Simulation summary

low-density a-InGaZnO₄ (ρ = 5.24 g/cm³), Zn atom (neighbours O at 1.87, 1.90 and 1.94 Å; nearest metal Ga at 3.12 Å; 3.5 Å from the defect) at interstitial H (charge +1; as a hydroxyl; nearest metals Zn at 2.5 Å, In at 2.7 Å, Ga at 3.2 Å, Ga at 3.4 Å and Zn at 3.5 Å); HSE06 on r²SCAN geometries (remark: such values missed their lab check; a learned potential made the glass); ⁶⁷Zn quadrupole coupling C_Q (eQV_zz/h): 51.3 MHz; ηQ: 0.19